tin magnesium oxide Sn₃MgO₄, sheet by DFT-PBEsol (remark: doubtful) -> ionization energy 5.40 eV
WTeSe, sheet, +0.75% biaxial strain in its plane by HSE03 -> ionization energy 5.06 eV
PbI2, sheet, +2% biaxial strain in its plane by PBE+D3(BJ) -> ionization energy 6.50 eV
chromium tin telluride CrSnTe₃, sheet by DFT (LDA) -> ionization energy 5.16 eV
diantimony tritelluride (Sb₂Te₃), sheet, +6% biaxial strain in its plane by PBE+D3 -> ionization energy 5.33 eV
hafnium zirconium titanium selenide HfZrTiSe₆, sheet by hybrid DFT (HSE06) -> ionization energy 5.87 eV
PbSnS2, sheet, +0.75% biaxial strain in its plane by WC (remark: doubtful) -> ionization energy 4.91 eV
aluminium antimonide (AlSb), sheet by HSE06@PBE -> ionization energy 5.34 eV
Ge2PBr, sheet, +2.4% uniaxial strain along a shortest lattice vector by SCAN -> ionization energy 5.75 eV
SnBiSbSe4, sheet by DFT-PBE (remark: doubtful) -> ionization energy 5.52 eV
germanium(II) selenide (GeSe), sheet by MS2 -> ionization energy 4.31 eV
BiSbSTe₂, sheet, +1.5% biaxial strain in its plane by HSE06@PBE (remark: doubtful) -> ionization energy 5.51 eV